Compound	Space group	Functional	Remark	Energy of mixing from SnWS2Se2 and SnWS2Te2 in the P3m1 structure [meV/atom]
Sn2W2S4TeSe3	P3m1	DFT (PBEsol)	doubtful: it includes the strain energy of another functional's geometry	30.13